Task: estimate the r2SCAN result for TaPd2 (Immm) (-0.75% uniaxial strain along [001]).
Answer: density of states within about 0.2 eV of the Fermi level 0.558 states/eV per atom, mean Fermi velocity 5.433 10⁵ m/s, energy relative to the unstrained cell 0.644 meV/atom and uniaxial stress, positive in tension -1.857 GPa

Task: estimate the HSE06 result for Ti3AlC (Pm-3m) (+1.5% uniaxial strain along [110]).
Answer: lowest optical phonon at the zone centre (negative if imaginary) 212.5 cm⁻¹

Q: What does PET-MAD-S 1.6 (machine-learned potential) give for Ag5H3F2 (C2/m)?
A: The volume is 11.8 Å³ per atom.

Q: What does r2SCAN give for Cs2LiAlF6 (P-3m1, no. 164) (remark: without LO-TO splitting)?
A: The highest zone-center phonon frequency is 685 cm⁻¹.

Task: estimate the PET-MAD-S 1.6 (machine-learned potential) result for MoTiSiGe3 (C2).
Answer: volume 14.8 Å³ per atom

Q: What does HSE06 give for Ga2PSb (C2/m, no. 12)?
A: The volume is 20.1 Å³ per atom.

Task: estimate the PBEsol result for In3Ga2P2Sb3 (C2, no. 5).
Answer: bulk modulus 55 GPa

Q: What does revTPSS give for Ga2Sb2TeS3Se2 (P1) (remark: doubtful: it includes the strain energy of another functional's geometry)?
A: The formation energy is -0.33 eV per atom.